First-principles data

GaPt$_2$YGe (P4/nmm, tetragonal) by r2SCAN => unscreened free-electron (Drude) plasma energy 4.32 eV, smallest principal value of unscreened ħω_p 1.84 eV, lowest volume plasmon energy E$_p$ 14.13 eV, plasmonic figure of merit −ε′/ε″ at 633 nm 0.45, fraction of incident sunlight absorbed by an opaque specimen 39 %, T$_{lum}$ (film thickness 10 nm) 33 %
Sc6Pd5Sn (Cmmm) by r2SCAN => unscreened free-electron (Drude) plasma energy 4.17 eV, smallest principal value of unscreened ħω_p 3.89 eV, lowest volume plasmon energy E$_p$ 12.25 eV, plasmonic figure of merit −ε′/ε″ at 633 nm 0.44, fraction of incident sunlight absorbed by an opaque specimen 42 %, T$_{lum}$ (film thickness 10 nm) 53 %